Simulation summary

With HSE06, we obtain for a (110)-oriented surface of tetragonal Ag7Cu in P4/mmm (t_film = 8.1 Å) (remark: doubtful: it includes the strain energy of another functional's geometry) a surface energy of 0.89 J/m².

Calculations on the (010) surface of Fe5Ni6Cu in Cmmm (15.8 Å film) with r²SCAN yield a surface energy of 2.52 J/m².

Calculations on the (110) surface of ZrIrNiAl in F-43m (6.6 Å film) with PBEsol yield a surface energy of 1.81 J/m².

Calculations on the (010) surface of Cd2SeTe in Cm (4.5 Å film) with PET-MAD-S 1.6+D3(BJ) (machine-learned potential) yield a surface energy of 0.34 J/m².